Computed values

Ni5O8 [C2/m] / r2SCAN+U / ρ 5.69 g/cm³ / ΔE vs. competing phases 83 meV atom⁻¹